Simulation summary

Q: What does DD-PBE0 on HSE06 geometries give for B$_\text{C}$–Cl$_\text{C}$ in 4H-SiC (4H polytype, charge -1, spin 1/2, on the hexagonal site of C and the quasi-cubic site of C, about C1 symmetry, nucleus: Si with 4 C at 1.88 to 1.90 Å and 1 Si at 2.65 Å, 2.65 Å from the atom with the most spin) (remark: rough, as it's sensitive to the k-mesh; the isotropic part lacks core polarization)?
A: The isotropic hyperfine interaction with the ²⁹Si nucleus is -29.4 MHz and the ²⁹Si dipolar hyperfine coupling T (A∥ = a$_{iso}$ + 2T) is -1.27 MHz.

Task: estimate the HSE06 hybrid DFT result for Sb on Si's site next to Se on Si's site in diamond cubic Si in Fd-3m (charge 0, spin 1/2, about C3v symmetry, nucleus: Si with 4 Si at 2.34 to 2.36 Å, 5.79 Å from the atom with the most spin, mean of 3 alike) (remark: probably depends on the cell's size; the isotropic part lacks core polarization).
Answer: isotropic hyperfine interaction with the ²⁹Si nucleus -20.2 MHz and ²⁹Si dipolar hyperfine coupling T (A∥ = a$_{iso}$ + 2T) -0.43 MHz

Q: What does DD-PBE0 on HSE06 geometries give for B$_\text{Si}$–F$_\text{i}$ in zinc-blende Si$_{0.5}$Ge$_{0.5}$ in F-43m, No. 216 (an ordered alloy, charge -1, spin 1/2, about C3v symmetry, nucleus: Si with 4 Ge at 2.39 to 2.40 Å, 5.55 Å from the atom with the most spin, mean of 3 alike) (remark: this charge is never the stable one; probably depends on the cell's size; the isotropic part lacks core polarization)?
A: The isotropic hyperfine interaction with the ²⁹Si nucleus is -33.8 MHz and the ²⁹Si dipolar hyperfine coupling T (A∥ = a$_{iso}$ + 2T) is -2.28 MHz.

Q: What does DD-PBE0 on HSE06 geometries give for Mg$_\text{Si}$–O$_\text{i}$ in β-Si$_3$N$_4$ (charge -1, spin 1/2, about Cs symmetry, nucleus: Si with 4 N at 1.72 to 1.75 Å, 2.76 Å from the atom with the most spin) (remark: the isotropic part lacks core polarization)?
A: The isotropic hyperfine interaction with the ²⁹Si nucleus is 1.74 MHz and the ²⁹Si dipolar hyperfine coupling T (A∥ = a$_{iso}$ + 2T) is -0.57 MHz.

Q: What does HSE06 hybrid DFT give for Hf$_\text{Si}$–N$_\text{O}$ in α-quartz SiO$_2$ (charge +2, spin 1/2, about C1 symmetry, nucleus: Si with 3 O at 1.58 to 1.70 Å and 1 N at 1.80 Å, 1.8 Å from the atom with the most spin) (remark: the isotropic part lacks core polarization)?
A: The isotropic hyperfine interaction with the ²⁹Si nucleus is 15.5 MHz and the ²⁹Si dipolar hyperfine coupling T (A∥ = a$_{iso}$ + 2T) is -1.61 MHz.